an O vacancy holding one H in amorphous Sn-Zn oxide (Sn:Zn = 1:2) / DD-PBE0 (remark: a learned potential made the glass; not checked against measurements) / standard deviation over sites of the reaction energy per H of filling the vacancy from H2 gas (charge 0 when empty and +1 when filled, Fermi level at the conduction band minimum) 0.29 eV / standard deviation over sites of the reaction energy per H of filling the vacancy from H2 gas (charge +2 when empty and +1 when filled, Fermi level at the conduction band minimum) 0.44 eV